Computed values

Q: What does LDA give for a nanosheet of C (untwisted bilayer, C facing a hollow of the other layer)?
A: The bilayer binding energy is 0.194 J/m².

Q: What does revPBE+D3(BJ) give for a nanosheet of BiSbSe2Te (two monolayers in the same orientation, selenium above tellurium)?
A: The bilayer binding energy is 0.627 J/m².

Q: What does PET-MAD-S 1.6+D3(BJ) (machine-learned potential) give for a nanosheet of Bi2SeTe2 (two monolayers in the same orientation, tellurium above bismuth)?
A: The bilayer binding energy is 0.309 J/m².

Q: What does rev-vdW-DF2 give for a sheet of WS2 (two layers, parallel, S over S)?
A: The bilayer binding energy is 0.233 J/m².

Q: What does PBE+D3(BJ) give for a nanosheet of MoSe2 (double layer, interlayer rotation 180°, Se at the Mo top site)?
A: The bilayer binding energy is 0.534 J/m².

Task: estimate the PBE+D3(BJ) result for a nanosheet of GaTe (double layer, interlayer rotation 180°, Te at the Ga top site).
Answer: bilayer binding energy 0.300 J/m²

Task: estimate the MACE-MPA-0+D3(BJ) (machine-learned potential) result for a nanosheet of ordered GaSe0.5S0.5 (untwisted bilayer, S facing a hollow of the other layer).
Answer: bilayer binding energy 0.310 J/m²

Task: estimate the PET-OMat-S+D3(BJ) (machine-learned potential) result for a sheet of ZrNBr (two layers, parallel, Br over N).
Answer: bilayer binding energy 0.305 J/m²

Task: estimate the PBE+D3(BJ) result for a sheet of Zn2PBr (two layers, parallel, Br over Br).
Answer: bilayer binding energy 0.283 J/m²

Task: estimate the optB88-vdW result for a nanosheet of S2Zr (untwisted bilayer, S over a subsurface S site of the other layer).
Answer: bilayer binding energy 0.381 J/m²

Task: estimate the PBEsol+D3 result for a sheet of InTe (two layers, parallel, Te over a hollow).
Answer: bilayer binding energy 0.324 J/m²

Q: What does PET-OMat-S+D3(BJ) (machine-learned potential) give for a nanosheet of AsCd2I (two monolayers in the same orientation, iodine above arsenic)?
A: The bilayer binding energy is 0.190 J/m².